| Compound | Space group | System | Theory | Remark | Result |
|---|---|---|---|---|---|
| amorphous multicomponent oxide with In, Ga and Zn cations in a mole ratio of 2:1:1 | - | O atom (neighbours Ga at 1.94 Å (which has 4 O), Zn at 2.06 Å (5 O), In at 2.07 Å (6 O), In at 2.23 Å (5 O)), defect-free, quenched sample 4, 1 eV broadening, energy scale calibrated to ZnO's measured peak | r²SCAN with half a core hole | such values missed their lab check; a learned potential made the glass | O K-edge absorption threshold (taken at a cross-section of 0.25 Mb) 531.76 eV; E_centroid (O K-edge XAS, 528–548 eV) 539.10 eV; 1st peak energy in O K-XANES (of 3 peaks) 533.9 eV; energy of the 2nd of 3 peaks in the O K-edge XANES 537.5 eV; photon energy at the 3rd of 3 O K-edge absorption maxima 540.0 eV |
| HfSi | Pnma | off-center Cl on Hf's site | PBEsol + defect scattering theory | not checked against measurements; only the initial slope, as a whole at.% may add far less; spin-orbit coupling would change it | average residual resistivity per at.% over crystal directions, dilute limit 80.5 μΩ cm per at.% |
| bare (111)-oriented iridium surface | - | O atom (bonded to H and C, and to Ir of the surface; donating an H bond to O) of intact adsorbed acetylacetone (enol), coverage 0.98 per nm² | RPBE ΔSCF on r²SCAN+rVV10 geometries | its lab check passed, but had no case like this | EB(O 1s) (EF = 0, calibrated to one experimental line) 532.08 eV |
| hydroxylated α-Al2O3(0001), with 15.3 bridging OH per nm² | - | O atom (in Cl3MoO; bonded to Mo) of the adsorbed product of the step O-H* + MoOCl4 → O-MoOCl3* + HCl, coverage 0.73 per nm² | HSE06 ΔSCF on r²SCAN+rVV10 geometries | not checked against measurements; the product may have lower forms; less sure, as electrons probably drifted into a level that the hole pulls down | O 1s CLS vs. Mo-bonded O in gas-phase MoOCl4 -4.04 eV |
| zinc-blende InP | F-43m | interstitial Ni, neutral, 1e20 defects/cm³ | PBEsol (partly with r²SCAN force constants) + T-matrix and Boltzmann transport | the same calculation in r2SCAN missed its lab check | κ_lat at 300 K with defect-induced IFC changes alone (defect mass set to zero) 24.7 W/mK |
| free-standing (100) film of 8 cation layers cut from body-centred tetragonal (P42/mnm) ZnO | - | indexed on a 5.5 × 5.5 × 3.3 Å cell, bare | r²SCAN+rVV10 | not checked against measurements | average metal–oxygen bond distance for surface O bonded to 3 cations 1.88 Å; mean Bader charge qB of μ_3-O at the surface -1.23 e; average metal–oxygen bond distance for surface O bonded to 4 cations 1.97 Å; mean Bader charge qB of μ_4-O at the surface -1.26 e |
| w-InN | - | F substitutional on N | DFT-r2SCAN | - | nearest-neighbor F-In distance (charge state +2) 2.40 Å; F displacement from the ideal lattice site, charge state +2 0.01 Å |
| amorphous SiO2 with 4.1 OH per nm² | - | reaction RuCpEt(CO)2 → Ru(C5H5)Et(CO)* + CO (RuCpEt(CO)2 = dicarbonyl(cyclopentadienyl)(ethyl)ruthenium) at a full inhibitor layer of (dimethylamino)trimethylsilane (bound by SiMe3(NMe2) + H* → SiC3H9* + C2H7N; 2.8 per nm²), 1.45 nm² cell, gas at 10 Pa | transition-state theory on ωB97M-V//r²SCAN+rVV10 | not checked against measurements; from a constrained structure, not a true saddle; one patch of a glass that a learned potential made; the slab has a lower form; with estimated vibrations | log10 of the surface reaction rate constant relative to the adsorbed state, k in s⁻¹, T = 250 °C -28.1 |
| indium and tantalum co-doped HfO2, monoclinic P21/c polymorph, 3.12% and 3.12% of cation sites respectively | - | stress-free, one quasi-random Hf30InTaO64 cell | HSE06 on r²SCAN+rVV10 geometries | not checked against measurements | ΔE relative to the polar Pca2_1 phase -66.3 meV per formula unit |
| oxygen vacancy (V_O) close to the interface between amorphous HfO2 and amorphous SiO2 | - | 0.8 Å into the amorphous SiO2 from interface 1, total charge +2, reaction: H in the O vacancy + H on a nearby anion → the vacancy + H2 | DFT-r2SCAN | one path at one site in one model; an end point may not be fully relaxed; may include a change elsewhere in the stack; the path dips below its start; the reactants have a lower arrangement; the products have a lower arrangement; not checked against measurements | ΔE_rxn -0.81 eV |
| reaction Mo((CH3)3CN)2(N(CH3)2)2* → Mo((CH3)3CN)2(CH3NCH2)(N(CH3)2)* + H* on Mo(110) precovered with 24.0 B per nm² | - | 1.75 nm² cell | optB88-vdW//rev-vdW-DF2 | the same calculation in rev-vdW-DF2 missed its lab check on clean surfaces' barriers; the barrier may be too high, as the path starts above the reactants' lowest state; the search may have missed a lower arrangement of the layer; it binds differently on the clean surface; the clean surface's cell may differ in width | TS energy shift, covered minus clean surface, gas-referenced 1.88 eV |
| cyclo[CCCHCHCH]* → CCHCHCHC* on Si-terminated NiSi2(111) | - | - | rev-vdW-DF2 | not checked against measurements; the surface itself rearranges | reaction energy E_rxn, non-interacting separate adsorbates 1.21 eV |
| aqueous cleavage of the Si-Si bond of Si(SiH3)(CH3)(OH)-SiH3 (a cluster model of silicon with carbon) by HF2⁻ | - | 3 further explicit waters, etchant at 1 mol/L, associative path | DLPNO-CCSD(T)/CBS//B3LYP-D4 plus ωB97M-V/SMD solvation | this method missed its lab check | G_rel of the reactant complex (RC) at 25 °C, with the infinitely separated reactants set to zero 19.5 kJ/mol; G_rel of the 1st TS (forming Si–F bond, 25 °C, zero at separated reactants) 67.7 kJ/mol; ΔG of the first intermediate (adduct) vs. separated reactants at 25 °C 55.7 kJ/mol; ΔG(TS2, Si–Si cleavage) vs. separated reactants at 25 °C 73.8 kJ/mol; relative free energy of the bond-cleaved second intermediate bearing a new group on its center (25 °C, sum of isolated reactants set to zero) 54.4 kJ/mol; Gibbs free energy change at 25 °C from the separated reactants to the third transition state (3 H transfers) 58.6 kJ/mol |
| cleavage of the PF3–F bond in gas-phase PF4 | - | - | ωB97M-V//ωB97X-D3(BJ) | not checked against measurements | bond dissociation energy D_0 2.30 eV |
| reduced-density amorphous InGaZnO4 (ρ = 4.75 g cm⁻³) | - | O atom (bonded to 3 Ga; 2.63 Å from the defect) at an O vacancy holding one H (charge -1; as H on metal; the missing O was bonded to 2 In and 1 Ga; nearest metals Ga at 1.8 Å, In at 2.2 Å, Zn at 2.7 Å, Ga at 3.0 Å and In at 3.2 Å) | LAK on r²SCAN geometries | such values missed their lab check; a learned potential made the glass; it may ionize in a larger cell; metals trap two of the electrons, and in HSE06 such forms are almost never as stable as charge +1 | ¹⁷O QCC (C_Q) 5.40 MHz |
| molybdenite (MoS2) | P63/mmc | Cl–H defect pair (Cl_S–H_i), 2H polytype, at the measured lattice, charge 0 | DFT-r2SCAN | - | average Bader charge of 2 S atoms 3.6 Å from the defect center -0.62 e; average Bader charge of 2 Mo atoms 3.9 Å from the defect center 1.24 e; average Bader charge of 2 S atoms 4.5 Å from the defect center -0.64 e; QTAIM charge of a single S atom 4.6 Å away from the defect centre -0.60 e; average Bader charge of 2 Mo atoms 4.9 Å from the defect center 1.23 e |
| W | Pm-3n | Cu hopping between interstitial positions | RPBE on r²SCAN geometries | not checked against measurements | transition-state solution energy of Cu, highest saddle, vs. elemental bulk Cu 6.33 eV |
| amorphous Si3N4 with surface densities of 4.3 NH2 and 4.3 NH per nm² | - | reaction Mo(CO)6 → MoC6O6(NH2)* (in which the surface's Si-N bond parts, with what it took from the surface in brackets) at a full inhibitor layer of butylamine (bound by BuNH2 → C4H11N*; 1.7 per nm²), 1.16 nm² cell | HSE06-D3(BJ)//r²SCAN+rVV10 | not checked against measurements; its edge-sharing tetrahedra may be unusually reactive; one patch of a glass that a learned potential made; the slab has a lower form | apparent barrier (transition state vs. separated reactants) 0.33 eV; transition-state energy relative to the adsorbed state 0.97 eV; change in transition-state energy on inhibition, inhibited minus uninhibited, most favourable site on each surface -0.54 eV; energy of the adsorbed products relative to the separated reactants -0.75 eV |
| IrF6/SiH4/H2 thermal ALD process for IrSi on Si-terminated IrSi(011) (b < a < c) | - | doses: 10 Pa for 2 s then 100 Pa for 10 s then 100 Pa for 10 s, with 5 s purges | a mean-field microkinetic model on r²SCAN+rVV10//rev-vdW-DF2 (worse than guessing on published processes) | this model missed its lab check; saturation is unsure, as dense layers rebuild the surface; self-limited growth, off the film's composition; the amount may depend on the film's assumed reach | net growth per cycle of iridium at a deposition temperature of 400 °C 18 atoms/nm²; net growth per cycle of silicon at a deposition temperature of 400 °C 29 atoms/nm² |
| clean TiN(100) surface | - | reaction Ru(tmm)(CO)3 → C7H5O3Ru* + H* (by C-H scission, with the H going to the surface's N; Ru(tmm)(CO)3 = tricarbonyl(trimethylenemethane)ruthenium), 1.16 nm² cell | r²SCAN+rVV10 | - | length of the new H-N bond in the product 1.04 Å |
| 3C-SiC | F-43m | Ir substitutional on Si, in its lowest form at each charge | DFT-HSE06 | not checked against measurements | relaxation volume of the defect with charge +1, electron chemical potential at the VBM 5.3 Å3; Ω_rel for q = +1 with EF at the conduction-band minimum 4.8 Å3; linear strain dependence of the formation energy under in-plane biaxial tension on (001), defect charge +1, Fermi level pinned at the valence band edge -101 meV/%; strain derivative of the defect formation energy under uniaxial tension along [110], charge state +1, Fermi level at the VBM -53 meV/% |
| atomic aluminum adsorbed on rhodium (111) with AlCl preadsorbed at 9.9 per nm² | - | 1.01 nm² cell | r²SCAN+rVV10//rev-vdW-DF2 | the same calculation in rev-vdW-DF2 missed its lab check on clean surfaces; the layer rearranges into a higher form than its reference, and a lower one may exist; the slab's lower magnetic state isn't used | formation energy with respect to Al(s) -0.75 eV; change in adsorbate binding energy from the clean surface (positive = weakened, negative = strengthened) 0.32 eV |
| amorphous multicomponent oxide with In, Ga and Zn cations in a mole ratio of 3:1:2 | - | O atom (bonded to 2 In and 2 Zn at 1.98 to 2.26 Å), defect-free, quenched sample 6 | DFT-r2SCAN | such values missed their lab check; a learned potential made the glass | ¹⁷O QCC (C_Q) -1.79 MHz; electric-field-gradient (EFG) asymmetry η 0.81 |
| am-Ga2O3 | - | O atom (bonded to 3 Ga; 3.35 Å from the defect) at an O vacancy (charge 0; the missing O was bonded to 3 Ga; nearest metals Ga at 1.5 Å, Ga at 1.6 Å, Ga at 2.5 Å, Ga at 3.3 Å and Ga at 3.3 Å) | DFT-r2SCAN | such values missed their lab check; a learned potential made the glass | ¹⁷O QCC (C_Q) 6.03 MHz; electric-field-gradient (EFG) asymmetry η 0.20 |